* a free-standing (010) film of 6 cation layers cut from polar orthorhombic (Pca21) Hf0.5Zr0.5O2, polar axis c, Hf and Zr in alternate planes, 2×1 cell, bare, doped with 1 Si for Hf per 53 Å² cell, dopants in the outermost cation layer: r²SCAN+rVV10 (remark: not checked against measurements) solution energy (taking up α-cristobalite and giving off monoclinic HfO2) -0.261 eV per Si, change on doping in the vacuum-level step (face near the dopants minus far face) -0.17 eV